Simulation summary

A Bi_Hf center in monoclinic hafnium(IV) oxide (space group P2₁/c, monoclinic) (spin state with total moment 0 μB for defect charge +1 and 1 μB for defect charge 0) was studied in DD-r2SCAN (remark: one charge is never the lowest (negative U); such values missed their lab check), where its E_em for electron capture at q = +1 (vertical, if radiative) equals 2.80 eV and its vertical photoionisation energy for electron release from charge state 0 equals 5.12 eV.